Computed values

N_O defect in amorphous InGaZnO4, charge -1, as a nitride ion, with N bonded to Ga at 1.91 Å, Zn at 1.92 Å, Ga at 1.94 Å, In at 2.18 Å | DFT (r2SCAN) (remark: a learned potential made the glass) | highest harmonic vibrational frequency of the defect atoms (host fixed): 713 cm^-1 | Bader charge of that N: -1.60 e
a-Al2O3 (7.2 OH/nm²), reaction O-H* + Hf(NMe2)4 → O-Hf(NMe2)3* + HNMe2 (Hf(NMe2)4 = tetrakis(dimethylamido)hafnium) at a full inhibitor layer of acetylacetone (enol) (bound by Hacac + OH* → C5H7O2* + H2O; 3.6 per nm²), 1.11 nm² supercell | r2SCAN+rVV10 (remark: not checked against measurements; one patch of a glass that a learned potential made; the slab has a lower form) | ΔE_rxn (separated reactants → separated products): 0.21 eV
monoclinic HfO2 (space group P2_1/c, monoclinic), substitutional Co impurity at the Hf site, charge -2, spin 3/2, about C1 symmetry, nucleus: O with 2 Hf at 1.98 to 2.00 Å and 1 Co at 2.16 Å, 2.16 Å from the atom with the most spin | DD-PBE0 on HSE06 geometries | ¹⁷O Fermi contact term: -10.2 MHz | ¹⁷O dipolar hyperfine coupling T (A∥ = a_iso + 2T): -2.73 MHz | ¹⁷O C_Q: -0.45 MHz | ∫(ρ↑ − ρ↓) dV over the atom's Voronoi cell: 0.041 electrons
Sc_Mo in free-standing monolayer 2H-MoS2 | rev-vdW-DF2 (remark: a further charge may be stable) | equilibrium charge state at midgap: -1 e